DFT results

Crystal & Symmetry & Functional & Result \\
\hline
Y2Hg & P-62m & a learned potential, on a structure that the potential relaxed and DFT didn't & volume by a learned potential, on a structure that it relaxed and DFT didn't 27.41 Å³ per atom; formation energy by a learned potential, on a structure that it relaxed and DFT didn't -0.409 eV per atom; energy above rivals by a learned potential, on a structure that it relaxed and DFT didn't 106 meV per atom \\
MnV2O6 & I-42d & r2SCAN+U & net magnetic moment 0.0 μB/atom \\